formula  space group  case  functional  remark  static dielectric constant
Ca6SeTe3S2  C2  -  GGA-PBEsol  -  14.3
AlAg2InO4  P-3m1  -  GGA-PBEsol  -  10.4
CsISO2  Cm  -  r²SCAN  -  5.8
Ga3AlBP5  Imm2  -  GGA-PBEsol  doubtful  12.5
Al3In2P4Sb  P1  -  GGA-PBEsol  -  12.7
Cs2TeO4 (caesium tellurate)  I4/mmm  -  r2SCAN+D3(BJ)  -  18.3
AlScN2  C2/m  (100) in-plane biaxial strain of -1.5%  r²SCAN  -  40.0
RbBe2F5  C2  +4.5% shear strain between [010] and [100]  GGA-PBEsol  -  5.2
GaSc2Al2N5  C2  -  GGA-PBEsol  -  11.2
Ag2PbSnCl6  R3  -  r²SCAN  -  19.1
double perovskite Ba2CdWO6  Fm-3m  -  r²SCAN  -  31.8
KIrS2  R3m  -  r²SCAN  -  9.5
KAgCdS2  P2/c  -  r²SCAN  -  9.2
CaBi2ZrO6  R3  pressurized to 3 GPa  GGA-PBEsol  -  35.3
Zn4OS3  Pmn21  -  GGA-PBEsol  -  9.6
Ga2Al3P4As  Imm2  (010) in-plane biaxial strain of -1.2%  GGA-PBEsol  doubtful  11.4